Simulation summary

GaIn₂SeS₃ [P3m1], 2D slab, 1L by DFT-LDA (remark: doubtful) → workfunction 4.69 eV
W₃Nb₂C₂N₃ [P6̄m2], P atom occupying a C lattice site (P_C), site fraction 1/8 by GGA-PBE → substitutional energy 1.22 eV
NiFe [Pmma], (001) surface, 17.2 Å film by vdW-DF2 → magnetization M 1.68 μ_B/atom
Mo₂TaNb(110) slab [Fm3̄m], slab thickness = 4.5 Å by GGA-PBEsol → surface formation energy 2.93 J m-2
Tl₃AsSe₃ (thallium arsenic selenide) [R3m], (112̄0)-oriented surface, slab thickness = 4.9 Å by GGA-PBEsol → EA 2.90 eV
AlSc₃N₄(112̄0) slab [R3̄m], slab thickness = 7.8 Å by GGA-PBEsol → EA 3.24 eV
NiSi₂ (nickel disilicide) [Fm3̄m], (110)-oriented surface, slab thickness = 3.8 Å by GGA-PBE (remark: doubtful) → DOS within ~0.2 eV of EF 0.282 states/eV per atom
WP (tungsten monophosphide) [P6̄m2], (112̄0)-oriented surface, slab thickness = 9.6 Å by revPBE → workfunction 4.42 eV
Hf4ZrCN4 [Cm], neutral N vacancy (site 3 of 4), 30-atom cell by GGA-PBE → DOS within ~0.4 eV of EF 0.286 states/eV per atom
Cd₆SSe₅ [R3], Sb atom occupying a Cd lattice site (Sb_Cd) (site 3 of 4), site fraction 1/12 by r²SCAN → substitutional energy 3.05 eV
Sb₆SSe₂Te₆ [Cm], neutral S on the Se site (S_Se), 30-atom host supercell by r2SCAN+D3(BJ) → average outward movement of the atoms coordinating the defect site -0.048 Å, maximum host-atom displacement 0.056 Å
GaIn₂Pt₃La₃ [Amm2] by TPSS (remark: doubtful: it includes the strain energy of another functional's geometry) → enthalpy of formation -0.96 eV atom⁻¹